DFT results

crystal; case; method; remark; Cl 2p3/2 XPS chemical shift referenced to the Cl atom bonded to Si in the free SiHCl₃ molecule [eV]; initial-state component of the Cl 2p3/2 binding energy shift with respect to Cl bound to Si in gaseous SiHCl₃ [eV]; final-state component ΔE_final of the Cl 2p3/2 shift from Cl bonded to Si in SiHCl₃ gas [eV]
clean MgO(100) slab; "Cl atom (bonded to Si, and to Mg of the surface; Cl-Si 2.11 Å, Cl-surface Mg 2.75 Å) of intact adsorbed SiHCl3, adsorbate coverage of 0.71 per nm²"; r2SCAN ΔSCF on r2SCAN+rVV10 geometries; "not checked against measurements; a bond of the surface opens"; -2.40; -1.24; -1.16